Compound & Case & Functional & Remark & H dissociation energy to an interstitial site 1.8 Å into a-Si3N4, midgap EF of GaN (positive if bound) [eV] & H binding energy (positive if bound) relative to interstitial H 1.8 Å into amorphous Si3N4, Fermi level at the CBM of GaN [eV] \\
\hline
an N dangling bond (backed by two Si) with added H near the interface of Si3N4 on the polar faces of GaN & 1.8 Å into the amorphous Si3N4 from interface 2, the N face, (000-1), of GaN against Si3N4 & r2SCAN & one site in one model; a lower structure may be missing; not checked against measurements & 0.37 & 0.37 \\